r²SCAN gives a dilute solid solution of sulfur in zeta-Mn2N a ΔH_sol(S on N site) of -0.36 eV, an enthalpy of solution of S substituting for N at the solubility limit of 1.85 eV and a ΔV per S-for-N substitution of 14.1 Å3. r²SCAN gives a dilute solid solution of sulfur in Hf4GaN2 [Cmcm] a ΔH_sol(S on N site) of -1.87 eV, an enthalpy of solution of S substituting for N at the solubility limit of 1.14 eV and a ΔV per S-for-N substitution of 11.8 Å3.